Calculated properties

elementary step RhCl(CO)2* → Rh(CO)2* + Cl* on Si-covered Rh(211) with 3.7 preadsorbed Si atoms per nm², slab area 1.07 × 10⁻¹⁴ cm² per cell / harmonic transition-state theory on optB88-vdW//rev-vdW-DF2 (remark: the same calculation in rev-vdW-DF2 missed its lab check on clean surfaces' barriers; a bond is so stretched that an adsorbate may be little more than its pieces; a ligand is bound by another atom than usual; an adsorbed state may be short-lived; it may split as it lands; no saddle, as the path falls straight to the products; may be too fast, as any rise to the separated fragments isn't counted) / log10(k_1/s⁻¹), forward step, T = 200 °C: 11.9 / log10(k_1/s⁻¹), forward step, T = 300 °C: 11.9 / log10(k_1/s⁻¹), forward step, T = 400 °C: 11.9
SiH3SiH2* → SiH3* + SiH2* on the (110) face of CsCl-type RuSi, Ru/Si-terminated, with an Si precoverage of 8.2 per nm², slab area 0.97 × 10⁻¹⁴ cm² per cell / harmonic transition-state theory on r2SCAN+rVV10//rev-vdW-DF2 (remark: the same calculation in rev-vdW-DF2 missed its lab check on clean surfaces' barriers; the surface itself rearranges; an adsorbed state may be short-lived) / log10(k_1/s⁻¹), forward step, T = 200 °C: 8.5 / log10(k_1/s⁻¹), forward step, T = 300 °C: 9.0 / log10(k_1/s⁻¹), forward step, T = 400 °C: 9.2
elementary step IrF6* → IrF5* + F* on B-covered Ir(211) with 3.7 preadsorbed B atoms per nm², slab area 1.09 × 10⁻¹⁴ cm² per cell / harmonic transition-state theory on optB88-vdW//rev-vdW-DF2 (remark: the same calculation in rev-vdW-DF2 missed its lab check on clean surfaces' barriers; may be too fast, as any rise to the separated fragments isn't counted; further bonds break past the saddle) / log10(k_1/s⁻¹), forward step, T = 200 °C: 12.6 / log10(k_1/s⁻¹), forward step, T = 300 °C: 12.7 / log10(k_1/s⁻¹), forward step, T = 400 °C: 12.8 / log10 of the reaction probability per gas-surface collision at 300 °C: 0.0
splitting of surface-bound HCOOH into surface-bound HCOO and one H adatom on Ru(10-15) with C6H5C2H5 preadsorbed at an areal density of 1.8 nm⁻², 1.69 nm² cell, PhEt: ethylbenzene / harmonic transition-state theory on RPBE//rev-vdW-DF2 (remark: an adsorbed state may be short-lived) / log10(k_1/s⁻¹), forward step, T = 200 °C: 9.1 / log10(k_1/s⁻¹), forward step, T = 300 °C: 9.7 / log10(k_1/s⁻¹), forward step, T = 400 °C: 10.2
AlF2I(ads) → AlFI(ads) + F(ads) on Al-terminated Ni2Al3(10-11) / harmonic transition-state theory on r2SCAN+rVV10//rev-vdW-DF2 (remark: the same calculation in rev-vdW-DF2 missed its lab check on barriers) / log10(k_1/s⁻¹), forward step, T = 200 °C: 5.2 / log10(k_1/s⁻¹), forward step, T = 300 °C: 6.6 / log10(k_1/s⁻¹), forward step, T = 400 °C: 7.6 / log10(k_rev/s⁻¹) at 300 °C, per site at unit coverages: 10.1 / log10 of the reaction probability per gas-surface collision at 300 °C: 0.0
the reaction Ru(CH3NC(CH3)NCH2)(Me-amd)* → Ru(Me-amd)* + CH3NC(CH3)NCH2* on Al/Ru-terminated RuAl(110), Me-amd: N,N'-dimethylacetamidinate / harmonic transition-state theory on RPBE//rev-vdW-DF2 (remark: the barrier may be too low, as DFT didn't follow the whole path; the barrier may be far too high, as the path may not begin at the reactant's lowest pose) / log10(k_1/s⁻¹), forward step, T = 200 °C: -3.0 / log10(k_1/s⁻¹), forward step, T = 300 °C: 0.0 / log10(k_1/s⁻¹), forward step, T = 400 °C: 2.0 / log10(k_rev/s⁻¹) at 300 °C, per site at unit coverages: -7.9
reaction CoCp(CO)* → Co(CO)* + (Cp)* on Co/Si-terminated CoSi2(110) / harmonic transition-state theory on RPBE//rev-vdW-DF2 (remark: the path may rise further; only an estimate, as no saddle converged) / log10(k_1/s⁻¹), forward step, T = 200 °C: -3.4 / log10(k_1/s⁻¹), forward step, T = 300 °C: -0.5 / log10(k_1/s⁻¹), forward step, T = 400 °C: 1.6 / log10(k_rev/s⁻¹) at 300 °C, per site at unit coverages: -4.4
the reaction Ni(CH2CHCH2)(Cp)* + H* → Ni(CH2CHCH2)* + CpH* on Al-terminated NiAl(100) / harmonic transition-state theory on optB88-vdW//rev-vdW-DF2 (remark: the same calculation in rev-vdW-DF2 missed its lab check on barriers; only an estimate, as no saddle converged) / base-10 logarithm of the per-site forward rate constant in s⁻¹ at 200 °C and unit coverages: 3.2 / base-10 logarithm of the per-site forward rate constant in s⁻¹ at 300 °C and unit coverages: 4.9 / base-10 logarithm of the per-site forward rate constant in s⁻¹ at 400 °C and unit coverages: 6.1 / log10(k_rev/s⁻¹) at 300 °C, per site at unit coverages: -2.2